Simulation summary

Ta2Ru4ZnSn (space group P4/mmm), element: Sn by r²SCAN, harmonic → single-axis r.m.s. atomic displacement √⟨u²⟩ of Sn at T = 298 K (r2SCAN meta-GGA) 0.054 Å